Simulation summary

harmonic transition-state theory on optB88-vdW//rev-vdW-DF2 run on RuO2(a) → RuO(a) + O(a) on the Ru(10-15) facet (remark: the same calculation in rev-vdW-DF2 missed its lab check on barriers) finished: lg(k_fwd/s⁻¹) at 200 °C = 9.1, lg(k_fwd/s⁻¹) at 300 °C = 9.8, lg(k_fwd/s⁻¹) at 400 °C = 10.2, log10 of the reverse rate constant in s⁻¹ at 300 °C, per site at unit coverages = 5.0, log10 of the reactive sticking probability at 300 °C = 0.0
harmonic transition-state theory on RPBE//rev-vdW-DF2 run on dissociation of adsorbed SiCl2F2 into adsorbed SiClF2 and adsorbed Cl on the Ru/Si-terminated (110) surface of CsCl-type RuSi (remark: the reactant is unbound in this method, so this means little) finished: lg(k_fwd/s⁻¹) at 200 °C = -0.3, lg(k_fwd/s⁻¹) at 300 °C = 1.8, lg(k_fwd/s⁻¹) at 400 °C = 3.2
harmonic transition-state theory on optB88-vdW//rev-vdW-DF2 run on the reaction SiBrCl2* → SiCl2* + Br* on Si-terminated C54-TiSi2(111) (remark: the same calculation in rev-vdW-DF2 missed its lab check on barriers) finished: lg(k_fwd/s⁻¹) at 200 °C = 11.2, lg(k_fwd/s⁻¹) at 300 °C = 11.4, lg(k_fwd/s⁻¹) at 400 °C = 11.6, log10 of the reverse rate constant in s⁻¹ at 300 °C, per site at unit coverages = 11.0
harmonic transition-state theory on optB88-vdW//rev-vdW-DF2 run on surface reaction SiH3F_ads → SiH2F_ads + H_ads on tetragonal MoSi2(110) terminated by both Mo and Si atoms (remark: the same calculation in rev-vdW-DF2 missed its lab check on barriers; it probably has a faster way to split) finished: lg(k_fwd/s⁻¹) at 200 °C = 12.8, lg(k_fwd/s⁻¹) at 300 °C = 12.8, lg(k_fwd/s⁻¹) at 400 °C = 12.8, log10 of the reverse rate constant in s⁻¹ at 300 °C, per site at unit coverages = 11.8, log10 of the reactive sticking probability at 300 °C = 0.0
harmonic transition-state theory on optB88-vdW//rev-vdW-DF2 run on reaction RhCl(PF3)2* + Si* → Rh(PF3)2* + SiCl* on the Rh(111) surface (remark: the same calculation in rev-vdW-DF2 missed its lab check on barriers; the saddle is only one stage's, and another may be higher; DFT didn't follow the whole path) finished: log10 of the forward rate constant in s⁻¹ at 200 °C, per site at unit coverages = 9.7, log10 of the forward rate constant in s⁻¹ at 300 °C, per site at unit coverages = 10.3, log10 of the forward rate constant in s⁻¹ at 400 °C, per site at unit coverages = 10.6, log10 of the reverse rate constant in s⁻¹ at 300 °C, per site at unit coverages = 8.2
harmonic transition-state theory on r2SCAN+rVV10//rev-vdW-DF2 run on dissociation of adsorbed AlH(N(CH3)2) into adsorbed AlH and adsorbed N(CH3)2 on Al-terminated Al3Ti(110) (remark: the same calculation in rev-vdW-DF2 missed its lab check on barriers) finished: lg(k_fwd/s⁻¹) at 200 °C = 4.0, lg(k_fwd/s⁻¹) at 300 °C = 5.7, lg(k_fwd/s⁻¹) at 400 °C = 6.8, log10 of the reverse rate constant in s⁻¹ at 300 °C, per site at unit coverages = 7.9
harmonic transition-state theory on r2SCAN+rVV10//rev-vdW-DF2 run on adsorbed BF + adsorbed H → adsorbed HF + adsorbed B over Ir(211) (remark: the same calculation in rev-vdW-DF2 missed its lab check on barriers) finished: log10 of the forward rate constant in s⁻¹ at 200 °C, per site at unit coverages = -9.5, log10 of the forward rate constant in s⁻¹ at 300 °C, per site at unit coverages = -5.5, log10 of the forward rate constant in s⁻¹ at 400 °C, per site at unit coverages = -2.7, log10 of the reverse rate constant in s⁻¹ at 300 °C, per site at unit coverages = 10.1
harmonic transition-state theory on RPBE//rev-vdW-DF2 run on reaction SiO* → O* + Si* on Si-terminated NiSi2(111) finished: lg(k_fwd/s⁻¹) at 200 °C = -3.1, lg(k_fwd/s⁻¹) at 300 °C = -0.2, lg(k_fwd/s⁻¹) at 400 °C = 1.8, log10 of the reverse rate constant in s⁻¹ at 300 °C, per site at unit coverages = 6.7, log10 of the reactive sticking probability at 300 °C = 0.0
harmonic transition-state theory on optB88-vdW//rev-vdW-DF2 run on CH2C(O)CHC(CH2)O(ads) → CH2C(CH)O(ads) + CH2CO(ads) on Ni(111) (remark: the same calculation in rev-vdW-DF2 missed its lab check on barriers) finished: lg(k_fwd/s⁻¹) at 200 °C = 1.5, lg(k_fwd/s⁻¹) at 300 °C = 3.7, lg(k_fwd/s⁻¹) at 400 °C = 5.2, log10 of the reverse rate constant in s⁻¹ at 300 °C, per site at unit coverages = 10.0
harmonic transition-state theory on rev-vdW-DF2 run on AlH2I(ads) → AlHI(ads) + H(ads) on Al-terminated γ-TiAl(110) (remark: this method missed its lab check on barriers; a bond is so stretched that an adsorbate may be little more than its pieces) finished: lg(k_fwd/s⁻¹) at 200 °C = 11.6, lg(k_fwd/s⁻¹) at 300 °C = 11.8, lg(k_fwd/s⁻¹) at 400 °C = 11.9
harmonic transition-state theory on optB88-vdW//rev-vdW-DF2 run on the reaction Rh(C2H5)(CO)2* → Rh(CO)2* + C2H5* on Al/Rh-terminated RhAl(110) (remark: the same calculation in rev-vdW-DF2 missed its lab check on barriers) finished: lg(k_fwd/s⁻¹) at 200 °C = 6.7, lg(k_fwd/s⁻¹) at 300 °C = 7.8, lg(k_fwd/s⁻¹) at 400 °C = 8.6, log10 of the reverse rate constant in s⁻¹ at 300 °C, per site at unit coverages = 5.2
harmonic transition-state theory on rev-vdW-DF2 run on surface dissociation of adsorbed P2 to 2 adsorbed P atoms on the aluminum-terminated (100) facet of RuAl (remark: this method missed its lab check on barriers) finished: lg(k_fwd/s⁻¹) at 200 °C = 12.0, lg(k_fwd/s⁻¹) at 300 °C = 12.1, lg(k_fwd/s⁻¹) at 400 °C = 12.2, log10 of the reverse rate constant in s⁻¹ at 300 °C, per site at unit coverages = 2.0
harmonic transition-state theory on RPBE//rev-vdW-DF2 run on reaction Ta(CH3NCH2)(N(CH3)2)4* → Ta(N(CH3)2)4* + CH3NCH2* on Si-terminated TaSi2(10-12) (remark: an earlier saddle may be higher) finished: lg(k_fwd/s⁻¹) at 200 °C = -1.3, lg(k_fwd/s⁻¹) at 300 °C = 1.1, lg(k_fwd/s⁻¹) at 400 °C = 2.8, log10 of the reverse rate constant in s⁻¹ at 300 °C, per site at unit coverages = -9.4
harmonic transition-state theory on r2SCAN+rVV10//rev-vdW-DF2 run on MoO2Br(a) → MoOBr(a) + O(a) on the Mo(110) facet (remark: the same calculation in rev-vdW-DF2 missed its lab check on barriers; the saddle has no imaginary mode on a rigid slab; the saddle is mainly another motion than the bond's breaking) finished: lg(k_fwd/s⁻¹) at 200 °C = 8.7, lg(k_fwd/s⁻¹) at 300 °C = 9.3, lg(k_fwd/s⁻¹) at 400 °C = 9.8, log10 of the reverse rate constant in s⁻¹ at 300 °C, per site at unit coverages = 4.0
harmonic transition-state theory on RPBE//rev-vdW-DF2 run on decomposition CH3CH2CH2* → CH3CH2CH* + H* over Si-terminated PtSi(011), indexed with b < a < c (remark: the barrier may be too low, as DFT didn't follow the whole path) finished: lg(k_fwd/s⁻¹) at 200 °C = -7.3, lg(k_fwd/s⁻¹) at 300 °C = -3.9, lg(k_fwd/s⁻¹) at 400 °C = -1.4, log10 of the reverse rate constant in s⁻¹ at 300 °C, per site at unit coverages = 4.1
harmonic transition-state theory on optB88-vdW//rev-vdW-DF2 run on loss of one CH3CH(CH2)CH3 ligand from Al(CH3CH(CH2)CH3)2(acac)* to form Al(CH3CH(CH2)CH3)(acac)* and CH3CH(CH2)CH3* on the Al/Sc termination of Al3Sc(111), acac: acetylacetonate (remark: the same calculation in rev-vdW-DF2 missed its lab check on barriers) finished: lg(k_fwd/s⁻¹) at 200 °C = 1.2, lg(k_fwd/s⁻¹) at 300 °C = 3.3, lg(k_fwd/s⁻¹) at 400 °C = 4.8, log10 of the reverse rate constant in s⁻¹ at 300 °C, per site at unit coverages = 0.4, log10 of the reactive sticking probability at 300 °C = -2.2
harmonic transition-state theory on RPBE//rev-vdW-DF2 run on CH3C(CH)N* → CH3C(C)N* + H* on Al/Ni-terminated NiAl(110) finished: lg(k_fwd/s⁻¹) at 200 °C = 2.6, lg(k_fwd/s⁻¹) at 300 °C = 4.4, lg(k_fwd/s⁻¹) at 400 °C = 5.7, log10 of the reverse rate constant in s⁻¹ at 300 °C, per site at unit coverages = 8.2
harmonic transition-state theory on rev-vdW-DF2 run on the reaction Co(CH2CHCH2)(CO)3* → Co(CO)3* + CH2CHCH2* on Co/Si-terminated CoSi(100) (remark: this method missed its lab check on barriers) finished: lg(k_fwd/s⁻¹) at 200 °C = 1.6, lg(k_fwd/s⁻¹) at 300 °C = 3.7, lg(k_fwd/s⁻¹) at 400 °C = 5.2, log10 of the reverse rate constant in s⁻¹ at 300 °C, per site at unit coverages = -11.8, log10 of the reactive sticking probability at 300 °C = 0.0
harmonic transition-state theory on r2SCAN+rVV10//rev-vdW-DF2 run on Al(C2H5)3Cl(ads) → Al(C2H5)2Cl(ads) + C2H5(ads) on Al3Ta(110) with Al termination (remark: the same calculation in rev-vdW-DF2 missed its lab check on barriers; only an estimate, as no saddle converged) finished: lg(k_fwd/s⁻¹) at 200 °C = 7.4, lg(k_fwd/s⁻¹) at 300 °C = 8.4, lg(k_fwd/s⁻¹) at 400 °C = 9.1, log10 of the reverse rate constant in s⁻¹ at 300 °C, per site at unit coverages = 2.7
harmonic transition-state theory on r2SCAN+rVV10//rev-vdW-DF2 run on Ta(CH3)3(NH3)Cl2* → Ta(CH3)2(NH3)Cl2* + CH3* on the N-terminated ε-TaN(10-11) surface (remark: the same calculation in rev-vdW-DF2 missed its lab check on barriers; the barrier may be far too high, as the path may not begin at the reactant's lowest pose) finished: lg(k_fwd/s⁻¹) at 200 °C = 6.9, lg(k_fwd/s⁻¹) at 300 °C = 8.1, lg(k_fwd/s⁻¹) at 400 °C = 8.9, log10 of the reverse rate constant in s⁻¹ at 300 °C, per site at unit coverages = -7.3
harmonic transition-state theory on RPBE//rev-vdW-DF2 run on dissociation of adsorbed Al(N(CH3)2)F2 into adsorbed AlF2 and adsorbed N(CH3)2 on Al/Ir-terminated IrAl(110) finished: lg(k_fwd/s⁻¹) at 200 °C = 2.5, lg(k_fwd/s⁻¹) at 300 °C = 4.3, lg(k_fwd/s⁻¹) at 400 °C = 5.6, log10 of the reverse rate constant in s⁻¹ at 300 °C, per site at unit coverages = 7.8, log10 of the reactive sticking probability at 300 °C = -1.9
harmonic transition-state theory on RPBE//rev-vdW-DF2 run on transfer of the cyclic ligand from Mo(cyclo[CCHCHCHCH])* to the Si-terminated Mo3Si(110) surface, leaving a bare Mo adatom (remark: a much lower path may exist) finished: lg(k_fwd/s⁻¹) at 200 °C = -11.5, lg(k_fwd/s⁻¹) at 300 °C = -7.1, lg(k_fwd/s⁻¹) at 400 °C = -3.9, log10 of the reverse rate constant in s⁻¹ at 300 °C, per site at unit coverages = 6.6
harmonic transition-state theory on RPBE//rev-vdW-DF2 run on the reaction CuO(hfac)* → CuO* + hfac* on Cu(111), hfac: hexafluoroacetylacetonate finished: lg(k_fwd/s⁻¹) at 200 °C = 1.5, lg(k_fwd/s⁻¹) at 300 °C = 3.5, lg(k_fwd/s⁻¹) at 400 °C = 4.9, log10 of the reverse rate constant in s⁻¹ at 300 °C, per site at unit coverages = 12.6
harmonic transition-state theory on rev-vdW-DF2 run on hydrogenation of the surface acac ligand to Hacac* by NH3*, leaving NH2*, on Co(0001), Hacac: acetylacetone (enol), acac: acetylacetonate (remark: this method missed its lab check on barriers) finished: log10 of the forward rate constant in s⁻¹ at 200 °C, per site at unit coverages = 3.1, log10 of the forward rate constant in s⁻¹ at 300 °C, per site at unit coverages = 4.7, log10 of the forward rate constant in s⁻¹ at 400 °C, per site at unit coverages = 5.9, log10 of the reverse rate constant in s⁻¹ at 300 °C, per site at unit coverages = 10.3